Calculated properties

Within RPBE + dilute-defect thermodynamics with r2SCAN vibrations, a Si antisite on the Mo site in molybdenum disilicide (space group I4/mmm) (remark: not checked against measurements; may not be converged with the cell's size) is found to have a log10 of the equilibrium defect site fraction (per lattice site) at 400 °C, on-stoichiometry of -24.4, a log10 of the equilibrium defect concentration per lattice site at 400 °C with 0.2 at.% excess Mo of -53.6 and a log10 of the equilibrium defect concentration per lattice site at 400 °C with 0.2 at.% excess Si of -5.5.